Calculated properties

Task: estimate the PET-MAD-S 1.6 (machine-learned potential) result for rhombohedral AuAlS$_2$ (gold aluminum sulfide) [R$\bar{3}$m] (+2% biaxial strain in the (0001) plane).
Answer: energy relative to the unstrained cell 6.601 meV/atom and mean in-plane stress, positive in tension 2.623 GPa

Q: What does r²SCAN give for rhombohedral Al2 Ba1 O7 Sb2 [R32] (+1.2% uniaxial strain along [11-20])?
A: The energy relative to the unstrained cell is 0.736 meV/atom and the uniaxial stress, positive in tension is 1.157 GPa.

Q: What does BEEF-vdW give for trigonal BaCaAg$_2$As$_2$ (barium calcium silver arsenide) [P$\bar{3}$m1] (-1% biaxial strain in the (11-20) plane)?
A: The energy relative to the unstrained cell is 1.421 meV/atom and the mean in-plane stress, positive in tension is -0.874 GPa.

Task: estimate the rSCAN result for rhombohedral AlN (aluminum nitride) [R3m] (+1.6% uniaxial strain along [0001], other dimensions held).
Answer: energy relative to the unstrained cell 3.625 meV/atom and uniaxial stress, positive in tension 7.062 GPa

Task: estimate the r²SCAN result for triclinic Ge4 P4 Ru1 [P1] (+3% biaxial strain in the (001) plane).
Answer: energy relative to the unstrained cell 22.11 meV/atom and mean in-plane stress, positive in tension 6.211 GPa

Task: estimate the PET-OMAD-S+D3(BJ) (machine-learned potential) result for wurtzite MgTe (+0.75% biaxial strain in the (0001) plane).
Answer: energy relative to the unstrained cell 0.668 meV/atom and mean in-plane stress, positive in tension 0.442 GPa

Task: estimate the r²SCAN result for monoclinic CsK$_2$Rb$_2$F$_5$ (cesium potassium rubidium fluoride) [C2/m] (-3% uniaxial strain along [001], other dimensions held).
Answer: energy relative to the unstrained cell 2.667 meV/atom and uniaxial stress, positive in tension -1.317 GPa

Task: estimate the PET-OMat-S (machine-learned potential) result for rhombohedral Ba$_2$CoGa intermetallic [R3m] (+0.5% uniaxial strain along [11-20]).
Answer: energy relative to the unstrained cell 0.056 meV/atom and uniaxial stress, positive in tension 0.099 GPa

Task: estimate the PBEsol+D3 result for orthorhombic Mg$_3$CdO$_4$ (magnesium cadmium oxide) [Pmmm] (+1.5% uniaxial strain along [100]).
Answer: energy relative to the unstrained cell 1.723 meV/atom and uniaxial stress, positive in tension 3.600 GPa

Q: What does r²SCAN+rVV10 give for cubic Mg$_6$TiO$_8$ (magnesium titanium oxide) [Fm$\bar{3}$m] (+1.5% uniaxial strain along [001], other dimensions held)?
A: The energy relative to the unstrained cell is 1.533 meV/atom and the uniaxial stress, positive in tension is 3.798 GPa.

Q: What does r²SCAN+D4+SOC give for tetragonal Bi1 Ca2 O1 Sb1 Sr2 [I4mm] (+1% uniaxial strain along [001])?
A: The energy relative to the unstrained cell is 0.642 meV/atom and the uniaxial stress, positive in tension is 0.723 GPa.

Task: estimate the GAM result for cubic Sr$_2$Si (+1.6% biaxial strain in the (001) plane, other dimensions held).
Answer: energy relative to the unstrained cell 3.096 meV/atom and mean in-plane stress, positive in tension 1.165 GPa

Q: What does GFN1-xTB (tight binding) give for zinc-blende GaN [F$\bar{4}$3m] (-1.5% uniaxial strain along [111])?
A: The energy relative to the unstrained cell is 1.559 meV/atom and the uniaxial stress, positive in tension is -2.578 GPa.

Task: estimate the PET-OMAD-S (machine-learned potential) result for tetragonal Cr$_4$Ru intermetallic [I4/m] (-1% biaxial strain in the (001) plane).
Answer: energy relative to the unstrained cell 3.120 meV/atom and mean in-plane stress, positive in tension -4.298 GPa

Task: estimate the r²SCAN result for tetragonal Pb5 S1 Se3 Te1 [I4mm] (-2.25% uniaxial strain along [001], other dimensions held).
Answer: energy relative to the unstrained cell 3.076 meV/atom and uniaxial stress, positive in tension -1.584 GPa

Q: What does r²SCAN+D3(BJ) give for 1T-TiS$_2$ [P$\bar{3}$m1] (+2% uniaxial strain along [11-20])?
A: The energy relative to the unstrained cell is 3.396 meV/atom and the uniaxial stress, positive in tension is 2.835 GPa.

Q: What does r²SCAN give for zinc-blende AlSb (-3.6% biaxial strain in the (001) plane)?
A: The energy relative to the unstrained cell is 22.75 meV/atom and the mean in-plane stress, positive in tension is -3.571 GPa.

Q: What does rVV10 give for PtSeSO8 [Cm] (+1.6% biaxial strain in the (010) plane, other dimensions held)?
A: The energy relative to the unstrained cell is 1.535 meV/atom and the mean in-plane stress, positive in tension is 1.061 GPa.

Task: estimate the GGA-PBEsol result for ZrGeO4 [Cmmm] (+1.5% biaxial strain in the (001) plane).
Answer: energy relative to the unstrained cell 5.189 meV/atom and mean in-plane stress, positive in tension 5.223 GPa

Task: estimate the GGA-PBEsol result for calcite-type GaBO3 [R-3c] (-0.8% uniaxial strain along [0001]).
Answer: energy relative to the unstrained cell 0.481 meV/atom and uniaxial stress, positive in tension -1.874 GPa

Q: What does MACE-MPA-0 (machine-learned potential) give for cubic NbCo$_4$Al intermetallic [F$\bar{4}$3m] (+1.5% uniaxial strain along [001])?
A: The energy relative to the unstrained cell is 1.292 meV/atom and the uniaxial stress, positive in tension is 2.240 GPa.

Q: What does GGA-PBEsol give for triclinic Ba2 Ga2 Nb1 O10 Ta1 [P$\bar{1}$] (-1.2% biaxial strain in the (001) plane)?
A: The energy relative to the unstrained cell is 2.112 meV/atom and the mean in-plane stress, positive in tension is -2.035 GPa.

Q: What does PET-OMat-S (machine-learned potential) give for zinc-blende AlAs (+1.5% biaxial strain in the (001) plane, other dimensions held)?
A: The energy relative to the unstrained cell is 4.845 meV/atom and the mean in-plane stress, positive in tension is 2.141 GPa.

Task: estimate the SevenNet-l3i5 (machine-learned potential) result for CsInW2O8 [P-3m1] (-1% biaxial strain in the (10-10) plane).
Answer: energy relative to the unstrained cell 0.406 meV/atom and mean in-plane stress, positive in tension -0.359 GPa